[r2SCAN ΔSCF on r2SCAN+rVV10 geometries] clean (110) surface of tungsten, surface W atom (bonded to 10 W, and to O of the adsorbate; level with the adsorbate-free surface's top heavy atom; one of 2 alike) beside reacted acetic acid (split into C2H4O (on W) and O (on W)), adsorption density 0.88 nm⁻² (remark: its lab check passed, but had no case like this; other products may be lower): W 4f7/2 BE (vs. EF, one-point calibration to experiment) = 31.31 eV, W 4f7/2 CLS relative to the substrate component = -0.08 eV, W 4f7/2 XPS shift due to initial-state effects, measured from the substrate's own peak = 0.04 eV, final-state contribution to the W 4f7/2 core-level shift relative to the substrate peak = -0.12 eV